r²SCAN+rVV10 gives NpBr4F (I4/m) a fully spin-polarised energy range at the top of the valence band of 0.30 eV and an opposite-spin CBM relative to the overall CBM of 0.73 eV. r²SCAN+rVV10 predicts that AgCl6RbRu (C2, No. 5) has a fully spin-polarised energy range at the top of the valence band of 0.32 eV and an opposite-spin CBM relative to the overall CBM of 1.42 eV. r²SCAN+rVV10 predicts that C16H28CoN10O10 (P-1) has a fully spin-polarised energy range at the top of the valence band of 0.67 eV and an opposite-spin CBM relative to the overall CBM of 0.82 eV. r²SCAN+U gives BCoH2NaO9P2 (P21/c, No. 14) a fully spin-polarised energy range at the top of the valence band of 0.51 eV and an opposite-spin CBM relative to the overall CBM of 1.26 eV. r²SCAN+U predicts that CuMgMn3O8 (C2/m) has a fully spin-polarised energy range at the top of the valence band of 0.38 eV and an opposite-spin CBM relative to the overall CBM of 1.71 eV. r²SCAN+rVV10 predicts that C8H16HgMnN12S8 (I-4, No. 82) has a fully spin-polarised energy range at the top of the valence band of 0.45 eV and an opposite-spin CBM relative to the overall CBM of 0.01 eV. r²SCAN+U gives K2MnVF6 (Fm-3m) a fully spin-polarised energy range at the top of the valence band of 2.08 eV and an opposite-spin CBM relative to the overall CBM of 0.14 eV. r²SCAN+U+rVV10 predicts that BaSr2MnCl8 (P2/m) has a fully spin-polarised energy range at the top of the valence band of 0.59 eV and an opposite-spin CBM relative to the overall CBM of 0.15 eV. r²SCAN predicts that EuLiMo2O8 (P2/c, No. 13) has a fully spin-polarised energy range at the top of the valence band of 0.38 eV and an opposite-spin CBM relative to the overall CBM of 2.54 eV. r²SCAN+U gives rubidium manganate(VI) (Rb2MnO4) (Pnma, No. 62) a fully spin-polarised energy range at the top of the valence band of 1.57 eV and an opposite-spin CBM relative to the overall CBM of 0.90 eV. r²SCAN+rVV10 predicts that Fr2AgCmCl6 (Fm-3m, No. 225) has a fully spin-polarised energy range at the top of the valence band of 0.25 eV and an opposite-spin CBM relative to the overall CBM of 0.57 eV. r²SCAN+U gives CeCl8Na2Sc (P2/m, No. 10) a fully spin-polarised energy range at the top of the valence band of 1.65 eV and an opposite-spin CBM relative to the overall CBM of 0.36 eV.